{"compound": "TlBiS₂ (thallium bismuth disulfide)", "space_group": "R3̄m", "method": "r2SCAN+rVV10", "formation energy [eV per atom]": -0.50}
{"compound": "Fe4Pd5", "space_group": "I4/mmm", "method": "r²SCAN", "formation energy [eV per atom]": -0.09}
{"compound": "Ga₂V₄O₉", "space_group": "P3̄c1", "method": "r2SCAN+rVV10", "shear elastic modulus [GPa]": 96, "elastic modulus [GPa]": 253}
{"compound": "BiAsTe₃", "space_group": "R3m", "method": "r2SCAN+rVV10", "formation energy [eV per atom]": -0.11}